First-principles data

transition-state theory on optB88-vdW//r2SCAN+rVV10 predicts that the reaction O-H* + HfCl4 → O-HfCl3* + HCl at a full inhibitor layer of CF3COOH (bound by CF3COOH + OH* → C2O2F3* + H2O; 3.4 per nm²) on amorphous SiO2 with 4.1 OH per nm² (1.45 nm² cell, gas at 10 Pa) (remark: not checked against measurements; one patch of a glass that a learned potential made; the slab has a lower form; with estimated vibrations) has a Arrhenius activation energy of the reaction from the adsorbed state (250 °C) of 1.24 eV, a log10 of the rate constant of the reaction from the adsorbed state in s⁻¹ (250 °C) of 1.2, a log10 of the reverse rate constant in s⁻¹ (250 °C) of 12.4 and a log10 of the reaction probability per collision (250 °C) of -9.6.
transition-state theory on r2SCAN+rVV10 gives the reaction Mo(CO)6 → Mo(CO)5* + CO on Cl- and NH-capped β-Si$_{3}$N$_{4}$(0001) (6.0 and 6.0 sites/nm², respectively) (1.50 nm² cell, gas at 10 Pa) (remark: this method missed its lab check on sticking probabilities) a Arrhenius activation energy of the reaction from the adsorbed state (250 °C) of 1.55 eV, a log10 of the prefactor of the reaction from the adsorbed state in s⁻¹ (250 °C) of 13.5, a log10 of the rate constant of the reaction from the adsorbed state in s⁻¹ (250 °C) of -1.5, a log10 of the reverse rate constant in s⁻¹ (250 °C) of 8.5 and a log10 of the reaction probability per collision (250 °C) of -15.4.